{"formula": "MgSc8(SH)6Se2S8", "sg": "C2, monoclinic", "xc": "DFT-r2SCAN", "formation energy [eV/atom]": -1.51}
{"formula": "Mg4B6O13", "sg": "I-43m, cubic", "xc": "DFT-r2SCAN", "formation energy [eV/atom]": -2.78}
{"formula": "KTa6Se8", "sg": "P-3", "xc": "DFT-r2SCAN", "formation energy [eV/atom]": -0.89}
{"formula": "Mn2Co2Ni2SnGe", "sg": "P-4m2", "xc": "DFT-r2SCAN", "formation energy [eV/atom]": -0.20}
{"formula": "CsNdIr4Si4", "sg": "P4/nmm", "xc": "DFT-r2SCAN", "formation energy [eV/atom]": -0.82}
{"formula": "Cu16Zn8Si7PoTe32", "sg": "P-42m, tetragonal", "xc": "HSEsol", "formation energy [eV/atom]": -0.27}
{"formula": "Ca2Ir2Al", "sg": "Immm, orthorhombic", "xc": "DFT-r2SCAN", "formation energy [eV/atom]": -0.68}
{"formula": "Ru7IrB16", "sg": "Pmm2, orthorhombic", "xc": "DFT-r2SCAN", "formation energy [eV/atom]": -0.28}
{"formula": "Ag4MgCd8In3Se15I", "sg": "Pm", "xc": "HSEsol", "formation energy [eV/atom]": -0.66}
{"formula": "Sc2Hf3B2C4", "sg": "R-3m", "xc": "DFT-r2SCAN", "formation energy [eV/atom]": -0.91}
{"formula": "Sc2CoIrSi2", "sg": "Pmc21", "xc": "DFT-r2SCAN", "formation energy [eV/atom]": -1.00}
{"formula": "LiAg24Ca7F48", "sg": "Cm, monoclinic", "xc": "DFT-r2SCAN", "formation energy [eV/atom]": -2.02}